Relaxed structures from a DFT study of In on Ga's site next to Zr on Ga's site in Ga2O3 (C2/m); on the Ga site with 6 O at 1.94 to 2.07 Å

They can include metastable forms, forms that only their symmetry keeps from distorting, and reference structures, such as a clean host or a free molecule. Many lattices were held, and may come from another functional. Learned potentials proposed many of the starting structures, and made any amorphous part.

A supercell with the defect (66 Ga, 1 In, 102 O and 1 Zr atoms, charge +1), relaxed in r2SCAN:
170
Lattice="-3.3507 -4.5598 -11.2842 -1.3888 -12.1593 5.641 -10.8679 6.0797 -5.6454" pbc="T T T"
Ga -13.517 1.516 -15.269
O -13.029 -4.57 -13.499
O -13.057 -1.52 -13.498
O -13.041 1.521 -13.496
Ga -10.173 -3.04 -12.949
Ga -10.173 -0.006 -12.947
O -9.173 -4.555 -12.663
O -9.178 -1.524 -12.657
Ga -13.398 -6.085 -12.338
Ga -13.385 -3.051 -12.346
Ga -13.39 0.002 -12.344
O -11.51 -3.04 -11.651
O -11.508 -6.089 -11.644
O -5.384 -4.562 -11.64
O -11.511 -0.002 -11.646
O -13.55 -1.527 -10.955
O -13.57 -7.604 -10.939
O -7.435 -6.075 -10.937
O -13.57 -4.561 -10.944
O -7.44 -3.047 -10.932
Ga -11.691 -4.543 -10.257
Ga -11.671 -1.51 -10.254
Ga -11.707 -10.647 -10.233
Ga -11.694 -7.591 -10.227
Ga -5.551 -6.082 -10.239
Ga -5.543 -3.049 -10.248
Ga -11.676 1.519 -10.244
O -9.771 -7.6 -9.853
O -3.648 -6.082 -9.908
O -9.791 -4.533 -9.936
O -9.776 -1.507 -9.918
O -9.778 1.513 -9.914
Ga -8.788 -9.153 -9.661
Ga -8.788 -6.046 -9.665
Ga -8.779 -3.025 -9.635
Ga -8.77 0.003 -9.623
O -12.059 -12.158 -9.072
O -12.08 -9.132 -9.102
O -5.923 -7.604 -9.074
O -12.077 -6.055 -9.11
O -5.901 -4.559 -9.093
O -12.067 -3.021 -9.095
O -5.913 -1.541 -9.081
O -12.064 0.004 -9.088
O -12.059 3.033 -9.079
O -8.25 -9.286 -7.922
O -8.263 -5.925 -7.91
O -8.318 -2.985 -7.858
O -8.299 0.023 -7.851
O -8.31 -12.199 -7.847
Ga -5.433 -10.656 -7.314
Ga -11.648 -9.152 -7.326
Ga -5.372 -7.618 -7.327
Ga -11.659 -6.036 -7.33
Ga -5.435 -4.553 -7.33
Ga -11.594 -3.015 -7.32
Ga -5.441 -1.525 -7.313
Ga -11.578 0.012 -7.314
Ga -11.574 3.041 -7.308
O -10.742 -7.592 -7.064
O -4.434 -12.171 -7.02
O -10.581 -10.631 -7.027
O -4.422 -9.147 -7.016
O -4.443 -6.069 -6.995
O -10.608 -4.545 -7.035
O -4.446 -3.04 -7.008
O -10.582 -1.507 -7.024
O -10.575 1.525 -7.022
O -10.574 4.56 -7.029
In -8.703 -7.617 -6.755
Ga -8.661 -13.706 -6.686
Ga -8.667 -10.704 -6.683
Ga -8.704 -4.48 -6.72
Ga -2.544 -3.042 -6.689
Ga -8.677 -1.48 -6.696
Ga -8.67 1.533 -6.686
O -6.767 -13.693 -5.998
O -6.754 -10.675 -5.993
O -12.929 -9.134 -5.986
O -6.668 -7.638 -5.968
O -12.934 -6.063 -5.981
O -6.771 -4.515 -6.014
O -6.775 -1.498 -6.005
O -6.779 1.529 -5.994
O -8.825 -12.181 -5.287
O -2.688 -4.555 -5.302
O -8.825 -3.024 -5.289
O -2.714 -1.522 -5.283
O -8.835 0.009 -5.292
O -8.837 3.042 -5.29
O -8.802 -9.209 -5.237
O -8.896 -5.985 -5.247
Ga -6.926 -12.199 -4.597
Ga -6.902 -9.223 -4.593
Ga -13.09 -7.608 -4.6
Ga -6.929 -2.948 -4.622
Ga -6.947 0.034 -4.598
Ga -6.958 3.045 -4.582
Zr -6.91 -6.067 -4.477
O -5.027 -15.202 -4.269
O -5.02 -12.174 -4.265
O -11.168 -7.623 -4.294
O -11.198 -4.529 -4.273
O -5.027 -3.041 -4.257
O -11.163 -1.517 -4.28
O -5.043 0.01 -4.269
O -11.167 1.521 -4.271
O -5.005 -9.125 -4.241
O -4.896 -6.075 -4.227
Ga -4.023 -13.69 -3.974
Ga -4.015 -10.662 -3.973
Ga -10.167 -9.137 -3.966
Ga -3.936 -7.645 -3.958
Ga -10.268 -6.066 -3.961
Ga -3.943 -4.508 -3.954
Ga -10.169 -3.031 -3.984
Ga -4.043 -1.503 -3.977
Ga -10.171 0.002 -3.982
Ga -10.168 3.037 -3.988
O -7.275 -10.692 -3.422
O -7.305 -7.711 -3.366
O -7.286 -4.43 -3.358
O -7.296 -1.483 -3.44
O -7.315 1.532 -3.432
O -3.551 -13.684 -2.198
O -3.553 -10.65 -2.195
O -9.695 -9.111 -2.199
O -3.551 -7.61 -2.179
O -9.678 -6.077 -2.221
O -3.548 -4.547 -2.18
O -9.689 -3.046 -2.213
O -3.553 -1.518 -2.21
O -3.555 1.509 -2.207
Ga -6.83 -1.503 -1.666
Ga -6.827 -10.661 -1.647
Ga -6.817 -7.639 -1.573
Ga -6.808 -4.512 -1.57
O -5.84 -6.078 -1.462
O -5.83 -12.175 -1.362
O -5.819 -9.148 -1.354
O -11.958 -4.567 -1.386
O -5.813 -3.004 -1.331
Ga -3.916 -0.003 -1.051
Ga -3.935 -12.166 -1.037
Ga -3.918 -9.133 -1.031
Ga -10.065 -7.595 -1.048
Ga -3.916 -6.082 -1.04
Ga -10.058 -4.555 -1.048
Ga -3.903 -3.024 -1.037
O -2.045 -9.111 -0.351
O -2.036 -6.076 -0.356
O -8.182 -7.601 -0.34
O -8.17 -4.556 -0.336
O -2.03 -3.036 -0.345
O -10.23 -6.087 0.338
O -4.098 -4.564 0.338
O -4.107 -10.633 0.364
O -4.106 -7.587 0.354
Ga -2.204 -7.601 1.043
Ga -2.205 -4.567 1.047
Ga -2.234 -10.631 1.055
O -6.441 -6.102 1.31
O -6.439 -9.116 1.373
Ga -5.438 -10.63 1.669
Ga -5.431 -7.605 1.669
O -2.552 -12.166 2.205
O -2.582 -9.111 2.207
O -2.548 -6.087 2.198
Ga -2.098 -12.161 3.981
Ga -2.085 -9.125 3.974
